First-principles data

| compound | case | theory | remark | product desorption energy [eV] |
|---|---|---|---|---|
| OH-terminated a-SiO2, 4.1 OH/nm² | etch step (*O)SiF3 + HF(g) → *OH + SiF4(g) (HF breaking the last Si-O back bond; once the site has reacted with 2 HF), reactant-state bonds at one Si centre: r(Si–F) = 1.57/1.57/1.57 Å, r(Si–O) = 1.59 Å, cell area = 1.45 nm² | HSE06-D3(BJ)//r2SCAN+rVV10 | not checked against measurements; a better way to the gas may need less; one patch of a glass that a learned potential made; one site of one small amorphous model; the surface is metastable, as it has a lower form | 0.33 |